HSE gives ordered Hg0.2Zn0.8S0.6Se0.4 in Imm2, #44 an atomic volume of 22.3 Å³/atom.
r²SCAN gives a neutral Pt vacancy (next to 3 Ga, 4 Pt and 4 Y) in Y2Pt3PdGa2 in P3m1 (32-atom cell) a density of states N(E) averaged over approximately EF ± 0.4 eV of 0.485 states/eV per atom.
BEEF-vdW gives NiFe2Te2 in Ibam, #72 a calculated E_gap of 0.00 eV.
r²SCAN predicts that a neutral vacant aluminum site (Vac_Al) in Al3YbB4O12 in R32, #155 (supercell size: 40 atoms) has an average outward displacement of the defect's nearest neighbors of 0.155 Å and a largest displacement of a host atom of 0.208 Å.
TM gives a (100)-oriented InTa2Se2S2 surface in Imm2, #44 (film thickness 6.8 Å) an ionization potential of 4.38 eV.
HISS gives gadolinium replacing scandium (Gd_Sc) in delafossite CuScO2 in R-3m, #166 (1/7 substitution) a total magnetization of the cell of 7 μB and a largest local spin magnetic moment μ_spin of 6.918 μB.
MACE-MPA-0+D3(BJ) (machine-learned potential) gives an isolated sheet of ordered InSe0.5S0.5 in Pmn2_1, #31 (1-layer-thick film) a cleavage energy Ecl of 0.31 J m-2.
GGA-PBEsol gives a (11-20)-oriented HfScN surface in P3m1, #156 (film thickness 6.4 Å) an E_surf of 2.05 J m-2.